First-principles data

ordered In₀.₄Ga₀.₄Al₀.₂As (No. 44), (100) facet, 4.1 Å slab / PBEsol / electron affinity: 3.8 eV
tantalum(V) nitride (Ta₃N₅), (001) slab, about 10 Å thick, with antimony in place of the outermost tantalum / HSE06@PBE / electron affinity: 4.2 eV
ordered Cd₀.₂Zn₀.₈Te (No. 160), (112̄0) facet, 6.5 Å slab / LDA / electron affinity: 3.6 eV
cesium hexaiodostannate double perovskite, (111) facet, 20.9 Å slab / PBE0@PBE / electron affinity: 5.0 eV
CdI2-type germanium diiodide, 2D slab, 2 layers thick / PBE / electron affinity: 3.7 eV
Al3P2As (Imm2), (010) surface, 17.8 Å film / r2SCAN / electron affinity: 4.4 eV
NaLaOSe (R3m), (11-20) surface, 10.0 Å film / PBE / electron affinity: 2.4 eV
ordered Sc₀.₂₅In₀.₂₅Al₀.₅N (No. 156), (112̄0) facet, 6.6 Å slab / HSE06 / electron affinity: 2.9 eV
Bi2 Ge1 Te4 (No. 166), 2D slab, 2 layers thick / LDA / electron affinity: 4.4 eV
ordered PbS₀.₇₅Se₀.₂₅ (No. 166), (101̄0) facet, 4.9 Å slab / revPBE / electron affinity: 3.1 eV
CsCl-type cesium iodide, (110) facet, 15.9 Å slab / rSCAN / electron affinity: 1.1 eV [experiment: CsI (Pm-3m): electron affinity = 0.1 eV]
CdBe4S3Se2 (R3m), (11-20) surface, 3.6 Å film / HSE06 / electron affinity: 2.8 eV
Al1 N3 Sc2 (No. 71), (001) facet, 18.5 Å slab / revPBE / electron affinity: 2.1 eV
ordered Ga₀.₄Al₀.₆As (No. 8), (112̄0) facet, 6.0 Å slab / PBEsol / electron affinity: 5.0 eV
Ge1 N4 Si2 (No. 11), (010) facet, 5.9 Å slab / HSE06@PBE / electron affinity: 4.1 eV
Sc2YN3 (I4/mmm), (110) surface, 4.6 Å film / PBE / electron affinity: 2.3 eV